Task: estimate the r2SCAN on r2SCAN+rVV10 geometries result for a surface Cu atom (bonded to 9 Cu, and to N of the adsorbate; 0.1 Å above the adsorbate-free surface's top heavy atom) beside intact adsorbed 1,2,4-triazole on bare Cu(111) (coverage 1.14 per nm²).
Answer: Cu Bader charge (ground state) 0.18 e and final-state Bader charge of Cu, including the core-hole charge 0.68 e